Calculated properties

Al2TeSe (P63mc) by rev-vdW-DF2 => calculated minimum direct energy gap 1.207 eV